Q: What does SevenNet-0 (machine-learned potential) give for InScTi₂Ag₂ in #107 (remark: doubtful: the cell and its end members may not have kept one structure)?
A: The energy of mixing ΔE_mix (reference states: InSc₃Ag₂ and InTi₃Ag₂, both in space group P4/mmm) is 38.01 meV atom⁻¹.